| formula | space group | system | functional | remark | result |
|---|---|---|---|---|---|
| α-quartz silicon dioxide | P3221, trigonal | F–Sn defect pair (F_O–Sn_Si), charge 0, spin 1/2, about C1 symmetry, nucleus: O with 1 Si at 1.59 Å and 1 Sn at 1.93 Å, 1.93 Å from the atom with the most spin | hybrid DFT (HSE06) | - | a_iso(¹⁷O) -81.1 MHz; oxygen-17 anisotropic hyperfine constant b, defined by A∥ = a + 2b -17.8 MHz; nuclear quadrupole coupling constant of ¹⁷O -5.33 MHz; quadrupolar asymmetry parameter η_Q 0.44; Voronoi atomic spin population ρ 0.106 electrons; atomic s spin population ρ_s (PAW sphere) 0.010 electrons |
| reaction in which peracetic acid oxidizes the Ge–Si bond of the SiGe model cluster GeH3–SiH3 in water | - | single-step oxidation in 1 M etchant, 3 extra water molecules treated explicitly | LC-ωPBE-D3(BJ)/SMD//B3LYP-D4 | this method missed its lab check; the change with temperature is unreliable; ωB97M-V's barriers for Ge and SiGe are far above those from measured etch rates | log10 of the pseudo-first-order Eyring rate constant per bond in s⁻¹ at 80 °C and 1 mol/L etchant -8.0 |
| clean (111) surface of copper | - | reaction [C5H7O2]* + Ru(tmm)(CO)3 → [C5H7O2]Ru(tmm)(CO)2* + CO (Ru(tmm)(CO)3 = tricarbonyl(trimethylenemethane)ruthenium) at a full inhibitor layer of acetylacetone (enol) (bound by Hacac → C5H7O2* + ½ H2; 2.7 per nm²), 1.48 nm² periodic slab model | rev-vdW-DF2//r2SCAN+rVV10 | not checked against measurements; from a constrained structure, not a true saddle | apparent barrier (transition state vs. separated reactants) 1.75 eV; ΔE‡ (from the adsorbed state) 2.06 eV |
| beta-silicon nitride | P63/m, hexagonal | Fe at an interstitial site, M_tot = 3 μ_B at q = -1, M_tot = 2 μ_B at q = -2, metastable state at q = -2 | hybrid DFT (HSE06) | such barriers missed their lab check, and real ones can be far lower | electron capture barrier E_b (classical, CCD, initial charge state q = -1) 0.00 eV; Marcus barrier for electron capture in charge state -1 0.01 eV |
| amorphous InGaZnO4 | - | O atom (bonded to 1 In and 2 Ga; to 2 In and 2 Ga without the defect; 3.06 Å from the defect) at interstitial H (charge -1; as H on metal; nearest metals Zn at 1.6 Å, Zn at 1.7 Å, In at 3.2 Å, In at 3.2 Å and Ga at 3.3 Å) | LAK on r2SCAN geometries | such values missed their lab check; a learned potential made the glass; usually not the lowest form at this charge | ¹⁷O quadrupolar coupling constant C_Q 3.22 MHz |
| Ru(0001), with a quarter layer of O in hcp hollows (2×2) | - | F atom (bonded to 3 Ru of the surface) of reacted NF3 (split into FN (on Ru) and 2 × F (on Ru)), coverage 0.99 per nm² | r2SCAN on r2SCAN+rVV10 geometries | other products may be lower | Q_Bader of F (ground state) -0.61 e; Bader charge of F with the core hole (hole charge included) -0.03 e; adsorbate's uptake of Bader electrons in response to core ionisation (overstates the charge transfer) 0.47 |
| 8-formula-unit anatase TiO2 supercell with 1 S substituted for O | - | stress-free, space group P1, the ideal anatase cell's axes a ≤ b | DFT-PBEsol | the same calculation in PBEsol on the r2SCAN+rVV10 structure missed its lab check; functionals give different space groups | aa component of the electronic dielectric tensor 6.88; ion-clamped dielectric constant along b 7.54; cc component of the high-frequency dielectric tensor ε_∞ 6.76 |
| bare Mo(110) | - | reaction CHO2* → H* + CO2 at a full inhibitor layer of HCOOH (bound by HCOOH → CHO2* + ½ H2; 7.2 per nm²), 1.54 nm² cell | optB88-vdW//r2SCAN+rVV10 | r2SCAN+rVV10 missed its lab check on layers' densities and losses | E_rxn, adsorbed final state 0.86 eV; overall reaction energy to the desorbed, non-interacting products 1.93 eV; desorption energy E_des of the gas-phase product 1.08 eV |
| gas-phase dissociative ionization e⁻ + BMe2(OH) → BMe(OH) + CH3⁺ + 2 e⁻ | - | - | PBE0-D3(BJ)//ωB97X-D3(BJ) | not checked against measurements | thermochemical threshold at 0 K 14.28 eV |
| a-Al2O3 slab with 7.2 surface OH per nm² | - | reaction GeH4 → GeH3* + H*, 1.11 nm² periodic slab model | ωB97M-V//r2SCAN+rVV10 | r2SCAN+rVV10 missed its lab check on barriers; includes a surface proton's move; one patch of a glass that a learned potential made; the slab has a lower form | ΔE‡ (from the adsorbed state) 1.54 eV |
| Cu2O(100) with bridging OH at an areal density of 5.6/nm², standing in for copper's native oxide | - | reaction O-H* + HfCl4 → O-HfCl3* + HCl at a full inhibitor layer of ethanol (bound by EtOH + OH* → C2H5O* + H2O; 5.6 per nm²), less one molecule per cell,, 1.43 nm² periodic slab model | r2SCAN+rVV10 | not checked against measurements | apparent barrier (transition state vs. separated reactants) -0.15 eV; ΔE‡ (from the adsorbed state) 0.87 eV; change in transition-state energy on inhibition, inhibited minus uninhibited, most favourable site on each surface 0.78 eV; energy change of reaction from isolated reactants to adsorbed products -0.43 eV; overall reaction energy, separated reactants to separated products -0.21 eV |
| an isolated pair of neutral He and Al atoms | - | lowest electronic state found | scalar-relativistic r2SCAN | - | highest occupied one-electron energy level at an internuclear separation of 0.25 Å -6.04 eV; highest occupied one-electron energy level at an internuclear separation of 0.3 Å -5.99 eV; highest occupied one-electron energy level at an internuclear separation of 0.35 Å -5.86 eV; highest occupied one-electron energy level at an internuclear separation of 0.4 Å -5.59 eV; highest occupied one-electron energy level at an internuclear separation of 0.45 Å -4.82 eV; highest occupied one-electron energy level at an internuclear separation of 0.5 Å -4.49 eV |